When ordered SnS0.5Se1.5 (P2/m, #10) is calculated with r2SCAN+rVV10, the hole mass (harmonic mean over directions) is 0.657 m_e.
We ran LAK on YScAl2N4 (Pmm2, #25) (under biaxial strain of -2.25% in the (100) plane, other dimensions fixed) and found that its hole mass (harmonic mean over directions) is 0.496 m_e.
When ordered In0.5Ga0.5Se (P3m1, #156) is calculated with r2SCAN+D3(BJ), the hole mass (harmonic mean over directions) is 0.301 m_e.
When AlB3N4 (Imm2, #44) is calculated with PBE+D3(BJ) (remark: doubtful), the hole mass (harmonic mean over directions) is 1.105 m_e.
We ran PBE on LaFeAl2O6 (R32, #155) (remark: not the ground state) and found that its hole mass (harmonic mean over directions) is 1.267 m_e and its largest spin moment on one atom is 3.925 μB.
We ran PBE on K2PdC2 (P-3m1, #164) (remark: doubtful) and found that its hole mass (harmonic mean over directions) is 0.760 m_e.
We ran PBE+D3(BJ) on ordered MoS1.5Se0.5 (P3m1, #156) and found that its hole mass (harmonic mean over directions) is 0.785 m_e.
We ran PBEsol on ordered Cd0.5Hg0.5S (Pmn21, #31) (remark: doubtful: the gap is so narrow that the bands may be inverted) and found that its hole mass (harmonic mean over directions) is 0.091 m_e.
When ordered Mg0.4Cd0.6O (Imm2, #44) (lattice fixed to that of Mg2Zn3O5) is calculated with PBEsol, the hole mass (harmonic mean over directions) is 1.434 m_e.
We ran PBE on Al2SbAs (P-4m2) and found that its hole mass (harmonic mean over directions) is 0.175 m_e, its shear modulus (Hill average) is 33.39 GPa, its Young's modulus (Hill average) is 83.79 GPa, its elastic constant C11 is 107.5 GPa and its elastic constant C12 is 21.98 GPa.
When Li2Co3NbO8 (R-3m, #166) ([1-100] axis strained uniaxially by -2%) is calculated with PBE (remark: doubtful), the hole mass (harmonic mean over directions) is 2.587 m_e.
We ran PBE on GeHf2N4 (P21/m, #11) (remark: doubtful) and found that its hole mass (harmonic mean over directions) is 1.352 m_e.
When B6N5P (R3, #146) is calculated with revPBE, the hole mass (harmonic mean over directions) is 1.352 m_e.
When Ge3HfSn2O9 (P4mm, #99) (lattice fixed to that of Ge3HfTi2O9) is calculated with rVV10, the hole mass (harmonic mean over directions) is 0.938 m_e.
When silica (SiO2) (C2/c, #15) (-1.5% equibiaxial strain in (001)) is calculated with PBEsol (remark: doubtful), the hole mass (harmonic mean over directions) is 6.668 m_e.
When CdGe2Br6 (P-3m1, #164) is calculated with rev-vdW-DF2 (remark: doubtful), the hole mass (harmonic mean over directions) is 1.618 m_e.
We ran r2SCAN+D3(BJ) on Sn5ZnO6 (P4mm, #99) and found that its hole mass (harmonic mean over directions) is 1.235 m_e.
When 15R-silicon carbide (R3m, #160) (-1.5% equibiaxial strain in (0001)) is calculated with PBEsol, the hole mass (harmonic mean over directions) is 0.722 m_e. When unstrained SiC (α, hexagonal, P63mc) is measured, the hole mass is 1 m_e.
We ran vdW-DF on BaPbZr2O6 (Pmm2, #25) (remark: doubtful) and found that its hole mass (harmonic mean over directions) is 1.691 m_e.
We ran RPBE on HfSi3O8 (P3, #143) and found that its hole mass (harmonic mean over directions) is 1.520 m_e.
We ran r2SCAN on SnGe2O6 (C222) (remark: doubtful) and found that its hole mass (harmonic mean over directions) is 3.665 m_e.
We ran PBE on spinel ZnSc2O4 and found that its hole mass (harmonic mean over directions) is 0.968 m_e.
We ran mBJ on Sr2HfSnO6 (I4/m, #87) (remark: doubtful) and found that its hole mass (harmonic mean over directions) is 2.721 m_e.
We ran LAK on BaHgGeSe4 (Ama2) (+1.8% shear strain between [001] and [010]) and found that its hole mass (harmonic mean over directions) is 0.803 m_e.
When LiScTe2 (R3m) is calculated with PBEsol, the hole mass (harmonic mean over directions) is 1.076 m_e.
When CsSb2Se4 (P-1, #2) (+3% equibiaxial strain in (001)) is calculated with LDA, the hole mass (harmonic mean over directions) is 0.731 m_e.
We ran WC on LaYAl2O6 (Imm2, #44) (remark: doubtful) and found that its hole mass (harmonic mean over directions) is 1.017 m_e.
When InGaAl2P4 (Pm, #6) is calculated with r2SCAN, the hole mass (harmonic mean over directions) is 0.401 m_e.
When YGaN2 (R-3m, #166) is calculated with WC, the hole mass (harmonic mean over directions) is 0.683 m_e.
When HfZrGeSiO8 (I-4, #82) is calculated with PBE (remark: doubtful), the hole mass (harmonic mean over directions) is 1.552 m_e.
We ran PBEsol on AsTaO4 (Cmmm, #65) (1.5 GPa) and found that its hole mass (harmonic mean over directions) is 1.869 m_e.
When sodium germanate (Na2GeO3) (Cmc21, #36) is calculated with r2SCAN (remark: doubtful), the hole mass (harmonic mean over directions) is 3.420 m_e.